Calculated properties

Within r2SCAN meta-GGA, PdGeSb (space group P21/c) is found to have an atomic volume of 20.5 Å^3/atom.
Within r2SCAN meta-GGA, Mg2GeSiN4 (space group I-4) is found to have a single-particle level of the hole polaron measured from the VBM of 0.83 eV and a hole self-trapping energy of 0.22 eV.
Within HSE06 hybrid DFT, Cu2ZnSnSe3S (space group P1) is found to have a calculated Eg^dir of 0.91 eV and a calculated Eg (with SOC) of 0.86 eV. Experiment gives Cu2ZnSn(S0.25Se0.75)4 (alloy, kesterite, I-4) an optical gap of 1.1 eV (film, solar cell absorber, S/(S+Se) ratio by EDS, external quantum efficiency).
NiTeO4 (space group P21/c) (element: O) was studied in r2SCAN meta-GGA, where its average screening-induced shift of the oxygen 1s level equals 1.43 eV.
Within r2SCAN meta-GGA, Hf5AlPb2 (space group I4/mcm) is found to have an elastic shear modulus of 55 GPa and a tensile modulus of 143 GPa.
Within r2SCAN meta-GGA, interstitial Cl in Nb5N6 (space group P63/mcm) is found to have a binding energy of an extra chlorine atom to the host lattice of -4.93 eV, a partial atomic volume of a single added Cl atom of 16.1 Å3 and a net cell magnetic moment change ΔM for one added Cl atom of 0.00 μB.
TiRh (space group P4/mmm) was studied in r2SCAN meta-GGA, where its Fermi velocity (RMS average) equals 3.78 10⁵ m/s, its plasma frequency for light polarized along a equals 4.84 eV, its Drude plasma frequency for E ∥ b equals 4.84 eV and its unscreened plasma frequency along c equals 6.31 eV.
CaPd5Ge2 (space group I4/mmm) was studied in r2SCAN meta-GGA, where its formation energy equals -0.48 eV per atom.